Calculated properties

interstitial-type H defect near the boundary of non-crystalline Al2O3 on non-crystalline InGaZn4O7, within amorphous InGaZn4O7, 4.4 Å off interface 2, attached to 1 O in charge state q = +1, to 1 In and 1 Zn in charge state q = -1, electron chemical potential at the VBM of a-InGaZn4O7, H2 molecules as reference | DFT-HSE06 (remark: one site in one model; not checked against measurements) | E^f (q = +1): -2.82 eV
two-atom system of uncharged Te and Bi in free space, vs. Ecm, classical scattering on the repulsive part of V(r), lowest state found | scalar-relativistic Hartree-Fock (remark: not checked against measurements) | MTCS at 100 eV: 6.34 Å² | MTCS at 300 eV: 4.12 Å² | MTCS at 1000 eV: 2.40 Å² | MTCS at 3000 eV: 1.33 Å²
GaN:Zn (layered hexagonal, planarity enforced, Zn = 6.25% of cations, compensating V_N = 2.08% of N sites), zero pressure, one Ga45Zn3N47 SQS | r2SCAN+rVV10 | average Bader charge of Ga: 1.69 e | average Bader charge of Zn: 1.13 e | average Bader charge of N: -1.69 e
pristine NiAl(110), O atom (bonded to C and Ti, and to Al of the surface; one of 3 alike) of intact adsorbed Ti(OMe)4, surface coverage 1.08 nm⁻² | PBEsol ΔSCF on r2SCAN+rVV10 geometries (remark: not checked against measurements) | core-level O 1s binding-energy shift (relative to O bonded to C and Ti in gaseous Ti(OMe)4, after adding the adsorbate-free surface's work function): -0.26 eV
SiO2 (amorphous, surface OH: 4.1 nm⁻²), band of the rock of CH2 bonded to C and Si (the higher in wavenumber of 2 such; one mode per cell) at the reacting site after the step O-H* + Si(nPr)(OMe)3 → O-Si(nPr)(OMe)2* + MeOH, computational cell 1.5 nm² in area | r2SCAN+rVV10 (remark: not checked against measurements; one small patch, and a learned potential made the glass; the product may have lower forms) | infrared intensity per cell for polarization perpendicular to the surface: 0.1 km/mol
p(2×1)-O/Mo(110) (0.5 ML, threefold hollow), C atom (bonded to 3 H and N; one of 2 alike) of intact adsorbed 1,3-dimethylimidazol-2-ylidene, surface coverage 0.89 nm⁻² | PBEsol ΔSCF on r2SCAN+rVV10 geometries (remark: its lab check passed, but had no case like this) | C 1s BE (vs. EF, one-point calibration to experiment): 286.07 eV
a-SiCN:H with 39 at.% H (modeled as Si36N22C28H54), reaction Si-CH3 + H2O → Si-OH + CH4 of one molecule with one Si-CH3 bond, single site chosen for a low-energy product: bond length 1.85 Å, Si under attack with 2 N and 2 C neighbors, departing C with 3 H and 1 Si neighbors and angles to the bond of 108°, 110° and 114° | r2SCAN+rVV10 (remark: barely checked against measurements; the glass is a bond-switching model; probably about 0.2 eV too low, to judge by coupled cluster on molecules) | energy of the activated complex relative to the free gas and the bare glass: 2.50 eV | barrier to reaction from the molecule's energetically most favourable state beside the bond: 2.96 eV
amorphous Al2O3 with 7.2 F atoms/nm², Al atom (bonded to 2 C and Cl, and to F of the surface) of intact adsorbed AlMe2Cl, surface coverage 0.90 nm⁻² | PBEsol ΔSCF on r2SCAN+rVV10 geometries (remark: its lab check passed, but had no case like this; one small patch, and a learned potential made the glass; the surface is metastable, as it has a lower form; a bond of the surface opens) | binding energy offset of the aluminum 2p3/2 photoemission peak from the substrate's own peak: -0.99 eV
ZB InAs, Zn dopant on an In site, charge state -1 | DFT-r2SCAN (remark: the host's gap nearly or wholly closes in this functional) | isotropic on-site force constant of Zn: 5.4 eV/Å²
amorphous In-Ga-Zn-O (In:Ga:Zn = 3:1:1), In atom (bonded to 6 O; to 5 O without the defect; 2.63 Å from the defect) at interstitial H (charge -1; as a hydroxyl; nearest metals Zn at 2.3 Å, Zn at 2.4 Å, Ga at 2.5 Å, Ga at 2.6 Å and In at 2.6 Å) | HSE06 on r2SCAN geometries (remark: such values missed their lab check, which had only other elements; a learned potential made the glass; it may ionize in a larger cell; metals trap two of the electrons, and in HSE06 such forms are almost never as stable as charge +1) | quadrupole coupling constant C_Q of ¹¹⁵In: 186 MHz
ferroelectric orthorhombic ZrO2, Ag at an interstitial site | r2SCAN with HSE06 band edges (remark: a lower state may be missing; the carriers may be the host's own; such peaks were too low in GaN) | PL band maximum ħω_max for radiative capture of a VBM hole in charge state -1: 3.17 eV
CNH adsorbed on the Ru (10-11) facet | rev-vdW-DF2 | smallest bond length between C of the adsorbate and Ru of the surface: 2.03 Å | smallest bond length between N of the adsorbate and Ru of the surface: 2.10 Å | length of the C–N bond in the adsorbed state: 1.35 Å | length of the N–H bond in the adsorbed state: 1.02 Å